1. tetragonal SrTiO3, H interstitial adjacent to Mg replacing Ti (H_{i}–Mg_{Ti}), charge 0, spin 1/2, about C1 symmetry, nucleus: Sr with 12 O at 2.61 to 2.92 Å, 2.81 Å from the atom with the most spin: r²SCAN on HSE06 geometries (remark: this charge is never the stable one; some of the distortion may be the host's own) ⁸⁷Sr quadrupole coupling e²Qq/h 15.5 MHz, net spin within the atom's Voronoi cell -0.002 electrons